First-principles data

CdHgSe₂ in No. 115, under biaxial strain of +1% in the (001) plane | r2SCAN (remark: doubtful: differences from other cells or methods may come from unequal k-meshes, smearings or other settings) | lowest optical phonon frequency at Γ (imaginary shown as negative) 25.97 cm⁻¹
BN₂Sc in No. 156 | PET-OMAD-S (machine-learned potential) | elastic stiffness c11 -787.8 GPa | elastic stiffness c12 1089 GPa | elastic stiffness c13 147.6 GPa | elastic stiffness c33 366.6 GPa | elastic stiffness c44 -349.0 GPa
Hf₂KLaO₆ in No. 123 | r2SCAN | calculated bandgap energy 4.06 eV
Ga₂In₂SSe₃ in No. 156 | HSEsol | calculated bandgap energy 1.14 eV
BaO₃Ti in No. 221, constrained to the PbTiO₃ lattice | PBEsol | mean distance to the closest neighbouring atom 2.123 Å | average nearest-neighbor distance at the 12-coordinate Ba site 2.773 Å
Ti4CrFe2Pt in R3m | PBE | volume 13.8 Å^3/atom
1T-PtSe₂ in No. 164, under biaxial strain of -3% in the (0001) plane | rev-vdW-DF2 | lowest optical phonon frequency at Γ (imaginary shown as negative) 169.4 cm⁻¹
AuCuO₈Re₂ in No. 82 | r2SCAN | conduction-band effective mass 1.18 m₀
Ca₂O₆ReTi in No. 225 | PBE (remark: doubtful: it includes the strain energy of another functional's geometry) | ΔEf -2.56 eV per atom
wurtzite BeSe in P63mc | GW (G₀W₀@PBE) | calculated Eg^dir 5.375 eV; vs experiment: BeSe (zincblende, F-43m): smallest direct gap = 5.5 eV (direct gap at zone centre)
Ba₂O₆TiZr in No. 38, under biaxial strain of +2% in the (100) plane | PBE | relative change in the (100) interplanar spacing -1.279 %
CGe₃ in No. 164 | PET-OMat-S (machine-learned potential) | volume 18.0 Å^3/atom